Computed values

Formula; System; Functional; Remark; Thermodynamically stable charge state for all Fermi levels in the gap of amorphous InGaZn4O7 [e]
O vacancy with added F near the amorphous Al2O3/amorphous InGaZn4O7 interface; 0.4 Å deep in a-Al2O3, measured from interface 2; r²SCAN; "one site in one model; shallow levels aren't counted"; 1
an O vacancy with added 2 H near the interface of amorphous HfO2 on amorphous InGaZn4O7; 1.8 Å into the amorphous HfO2 from interface 1; r²SCAN; "one site in one model; shallow levels aren't counted; the passivant doesn't stay bonded at the defect"; 4